We ran PBEsol on Sb substituting for Mo in WC-type MoN (P-6m2) (5.56% Sb) and found that its density of states within about 0.4 eV of the Fermi level is 0.528 states/eV per atom.